interstitial boron at the (103)/[010] symmetric tilt boundary in MoSi2 (C11b structure) (area per solute atom of 0.99 nm²) was studied in r²SCAN (remark: not checked against measurements), where its free-surface segregation energy from an interstitial site in bulk MoSi2 (negative if bound) (solute left where the cleavage finds it) equals -2.19 eV.
interstitial F at the coincidence interface of tetragonal MoSi2(110) with N-terminated wurtzite AlN(000-1) (A = 0.71 nm² per solute, coincidence lattice of 4:9 surface meshes, azimuthal rotation 0.1°, AlN strained by -2.8% and -3.1%) was studied in r²SCAN (remark: not checked against measurements; an idealized interface, with no sites tried inside the AlN; a lower, rearranged form isn't counted; a lower, rearranged form on a fracture surface isn't counted; the conductor would break within itself first; the fracture surfaces are metastable), where its free-surface segregation energy from an interstitial site in bulk MoSi2 (negative if bound) (solute on the MoSi2 fracture surface) equals -6.63 eV.
Within r²SCAN, B_i at the t-MoSi2(110)/Ru(0001) commensurate interface (area per solute 1.24 nm², surface cell ratio 7:19, relative rotation 4.2°, residual Ru strain 1.6% / 1.3%) (remark: not checked against measurements; an idealized interface, with no sites tried inside the Ru; the conductor would break within itself first) is found to have a free-surface segregation energy from an interstitial site in bulk MoSi2 (negative if bound) (solute on the Ru fracture surface) of -2.32 eV.
Within r²SCAN, interstitial B at the coincidence interface of tetragonal MoSi2(110) with bcc Ta(110) (one solute atom per 1.06 nm², matched at 3:7 surface cells, rotated by 24.7°, Ta strained by 1.4% and -3.1%) (remark: not checked against measurements; an idealized interface, with no sites tried inside the Ta; the conductor would break within itself first) is found to have a free-surface segregation energy from an interstitial site in bulk MoSi2 (negative if bound) (solute on the MoSi2 fracture surface) of -1.55 eV.